Task: estimate the r2SCAN+SOC result for Ga3PBi2 (100) in Imm2, no. 44 (thickness t = 4.2 Å).
Answer: IP 4.72 eV